DFT results

HSE06 gives the NbPd(101) surface (No. 123) (t_film = 13.8 Å) a density of states within about 0.2 eV of the Fermi level of 0.624 states/eV per atom.
HSE06 gives CaRh2Ge2 (No. 129) a density of states within about 0.2 eV of the Fermi level of 0.352 states/eV per atom.
PBEsol gives TaCu5 (No. 123) a density of states within about 0.2 eV of the Fermi level of 0.498 states/eV per atom.
PBEsol predicts that the TaNbInC(11-20) surface (No. 187) (t_film = 7.9 Å) has a density of states within about 0.2 eV of the Fermi level of 0.725 states/eV per atom.
r²SCAN predicts that the (11-20) surface of Mn4ZnGaC2 (P-6m2) (7.1 Å film) has a density of states within about 0.2 eV of the Fermi level of 0.436 states/eV per atom, a spin polarisation near the Fermi level of -4.04 % and a largest spin moment on one atom of 3.253 μB.
rev-vdW-DF2 predicts that a thin film exposing the (001) face of Mg2Sc2Zr (film thickness ~11 Å, plane indexed on the ordered lattice, Hg replacing the outermost Mg atoms) has a density of states within about 0.2 eV of the Fermi level of 1.282 states/eV per atom.
PBEsol predicts that the (101) surface of SrRuZnP (P4/nmm) (11.1 Å film) has a density of states within about 0.2 eV of the Fermi level of 0.497 states/eV per atom.
HSE06 predicts that the MgLaPdSi2(100) surface (No. 119) (t_film = 8.3 Å) has a density of states within about 0.2 eV of the Fermi level of 0.428 states/eV per atom.